Computed values

Crystal & Space group & System & Theory & Remark & Surface energy [J m⁻²] \\
\hline
hexagonal Hf₂V₃Fe & P6₃/mmc, No. 194 & (101̄0)-oriented surface, 4.4 Å film & r²SCAN & - & 2.49 \\
NaO & Immm & (010) surface, 14.5 Å film & LDA & doubtful: it includes the strain energy of another functional's geometry & 0.59 \\
AgHg2AlSe4 & I-42m & (100) surface, 15.0 Å film & PBEsol+D3 & doubtful: it includes the strain energy of another functional's geometry & 0.57 \\
MgZrTiO5 & C2/m & (001) surface, 10.2 Å film & LAK & doubtful: it includes the strain energy of another functional's geometry & 1.61 \\
Rh2O3(II)-type Ga₂O₃ & - & (010)-oriented surface, 10.0 Å film & HSE06 & - & 1.59 \\
trigonal MgLaNi₂Si₂ & P3̄m1, No. 164 & (112̄0)-oriented surface, 8.2 Å film & WC & doubtful: it includes the strain energy of another functional's geometry & 1.58 \\
tetragonal Pd₈Al & I4/mmm, No. 139 & (001)-oriented surface, 7.7 Å film & vdW-DF & doubtful: it includes the strain energy of another functional's geometry & 1.38 \\
hexagonal Ir & P6₃/mmc, No. 194 & (0001)-oriented surface, 11.1 Å film & r2SCAN+SOC & - & 2.49 \\
TiGe2 & P6222 & (11-20) surface, 10.6 Å film & PBEsol & - & 1.67 \\
Y2RhZn6 & P-3m1 & (11-20) surface, 8.4 Å film & HSE06 & doubtful: it includes the strain energy of another functional's geometry & 1.22 \\
tetragonal Zr₂Sb & I4/mmm, No. 139 & (100)-oriented surface, 4.1 Å film & PET-OMAD-S (machine-learned potential) & - & 1.53 \\
tetragonal LaPd₂Sb₂ & P4/nmm, No. 129 & (100)-oriented surface, 7.0 Å film & r²SCAN & - & 0.84 \\
cubic EuHg & Pm3̄m, No. 221 & (110)-oriented surface, 10.7 Å film & HSE06 & doubtful: it includes the strain energy of another functional's geometry & 0.55 \\
monoclinic Y₂RhSn & P2₁/m, No. 11 & (010)-oriented surface, 3.9 Å film & optB88-vdW & doubtful: it includes the strain energy of another functional's geometry & 1.18 \\
tetragonal YInBi₂ & P4/mmm, No. 123 & (110)-oriented surface, 5.9 Å film & WC & doubtful: it includes the strain energy of another functional's geometry & 0.50 \\
hexagonal PdS & P6₃/mmc, No. 194 & (112̄0)-oriented surface, 7.2 Å film & r²SCAN & doubtful: it includes the strain energy of another functional's geometry & 0.56 \\